* scheelite LiYF4, at 300 K: DFT-r2SCAN third-order force as a percentage of the second-order force for classical thermal displacements 19, percentage contribution of four-phonon processes to the scattering of heat-carrying phonons 7, wave-like tunneling share of κ_L in percent 9
* Na2ZnSiO4 (space group Pc): DFT-r2SCAN (remark: signs depend on the cell's orientation) piezoelectric stress constant (e11) -0.86 C/m2, piezoelectric stress constant (e12) 0.33 C/m2, piezoelectric stress constant (e13) 0.53 C/m2, piezoelectric stress constant (e15) 0.01 C/m2, piezoelectric stress constant (e24) -0.04 C/m2, piezoelectric stress constant (e26) 0.32 C/m2
* BiSc3S6 (space group #11): r2SCAN+SOC intrinsic σ/τ along the most conductive axis at 900 K 0.00067 ×10¹⁸ per Ω m s, σ/τ (no doping, second principal direction, T = 900 K) 0.00038 ×10¹⁸ per Ω m s, electrical conductivity divided by relaxation time (undoped, third-best conducting axis, 900 K) 0.00016 ×10¹⁸ per Ω m s
* skutterudite Sn3Ir2Se3, at 600 K: DFT-r2SCAN third-order force as a percentage of the second-order force for classical thermal displacements 20, percentage contribution of four-phonon processes to the scattering of heat-carrying phonons 4, wave-like tunneling share of κ_L in percent 6
* Ti6Ge5 (space group #72): DFT-r2SCAN ω_p (E ∥ a) 1.8 eV, b-axis plasma energy 1.3 eV, c-axis plasma frequency 2.8 eV
* SrZnAs2O7 (space group #14): DFT-r2SCAN energy above the hull (EAH) 0.0 meV atom⁻¹, cohesion energy 4.53 eV per atom, D_calc 4.55 g cm⁻³
* BaGe6N8 (space group #44), at 300 K: DFT-r2SCAN third-order force as a percentage of the second-order force for classical thermal displacements 14, percentage contribution of four-phonon processes to the scattering of heat-carrying phonons 10, wave-like tunneling share of κ_L in percent 3
* Al(IO3)3 (space group P63), holes: HSE06+SOC (remark: The holes are so heavy that they may hop rather than move in bands, which the calculation assumes) 600 K Seebeck coefficient when doped to 1e+18 carriers per cubic centimeter 781 uV/K, 600 K Seebeck coefficient when doped to 1e+19 carriers per cubic centimeter 583 uV/K, 600 K Seebeck coefficient when doped to 1e+20 carriers per cubic centimeter 384 uV/K, 600 K Seebeck coefficient when doped to 1e+21 carriers per cubic centimeter 184 uV/K
* Cu2Cr3HfSe8 (space group #166), at 300 K: DFT-r2SCAN phonon frequency below which 50% of the heat is carried for a grain size of 100 nm 48 1/cm, phonon frequency below which 90% of the heat is carried for a grain size of 100 nm 126 1/cm
* Zn2As2O7 (space group #15): DFT-r2SCAN lattice vibrational free energy at 50 K 72 meV atom⁻¹, lattice vibrational free energy at 100 K 70 meV atom⁻¹, lattice vibrational free energy at 200 K 59 meV atom⁻¹, lattice vibrational free energy at 298 K 42 meV atom⁻¹, lattice vibrational free energy at 600 K -48 meV atom⁻¹, lattice vibrational free energy at 1000 K -220 meV atom⁻¹
* BaIn2Te4 (space group Cccm): r2SCAN+SOC (remark: The undoped crystal's own electrons and holes change the coefficient by 10 μV/K or more up to 10¹⁸ per cm³ at 900 K, and the second set's often at heavier doping and lower temperature too. Those values hang on the gap, and on giving electrons and holes the same relaxation time. r2SCAN usually makes a gap too narrow. HSE06 gives these bands a gap of 1.40 eV) undoped thermopower S at 600 K with relaxation time inversely proportional to the DOS -889 uV/K, undoped thermopower S at 900 K with relaxation time inversely proportional to the DOS -593 uV/K
* SnGeTe3 (space group #162), at 300 K: r2SCAN+rVV10 (remark: metallic, and in good metals electrons carry most of the heat; the lattice part leaves out scattering by electrons, so may be too high) lattice heat conductivity 1.8 W/m-K, isotopically pure lattice thermal conductivity 1.8 W/m-K, lattice thermal conductivity at a grain size of 100 nm 1.3 W/m-K, lattice thermal diffusivity 1.4 mm²/s, C_V 1.26 MJ/(m³ K), heat-capacity-weighted anharmonic linewidth (% of frequency) 1.7
* CdZnO2 (space group #33), p-type carriers: HSE06+SOC 600 K Seebeck coefficient when doped to 1e+18 carriers per cubic centimeter 730 uV/K, 600 K Seebeck coefficient when doped to 1e+19 carriers per cubic centimeter 532 uV/K, 600 K Seebeck coefficient when doped to 1e+20 carriers per cubic centimeter 336 uV/K, 600 K Seebeck coefficient when doped to 1e+21 carriers per cubic centimeter 161 uV/K
* La3AgSiS7 (space group P63), electrons: r2SCAN+SOC 600 K Seebeck coefficient when doped to 1e+18 carriers per cubic centimeter -628 uV/K, 600 K Seebeck coefficient when doped to 1e+19 carriers per cubic centimeter -429 uV/K, 600 K Seebeck coefficient when doped to 1e+20 carriers per cubic centimeter -231 uV/K, 600 K Seebeck coefficient when doped to 1e+21 carriers per cubic centimeter -39 uV/K
* ZnIn2S4 (space group #186): r2SCAN+rVV10 and r2SCAN average energy of the polar longitudinal-optic modes 33 meV
* BaSr2ZrO5 (space group #71), conduction-band electrons: HSE06+SOC 900 K Seebeck coefficient when doped to 1e+18 carriers per cubic centimeter -689 uV/K, 900 K Seebeck coefficient when doped to 1e+19 carriers per cubic centimeter -491 uV/K, 900 K Seebeck coefficient when doped to 1e+20 carriers per cubic centimeter -297 uV/K, 900 K Seebeck coefficient when doped to 1e+21 carriers per cubic centimeter -123 uV/K